First-principles data

Ga4NP2As (Amm2) by r²SCAN → DOS within ~0.2 eV of E_F 0.060 states/eV per atom
Ga3Al2AsSb4 (R3m), -0.8% uniaxial strain along [0001] by SCAN → DOS within ~0.2 eV of E_F 0.039 states/eV per atom
NiGe (P213), on the lattice of NiSi by HSE → DOS within ~0.2 eV of E_F 0.211 states/eV per atom
Sc2Se (#186) by r²SCAN → DOS within ~0.2 eV of E_F 1.069 states/eV per atom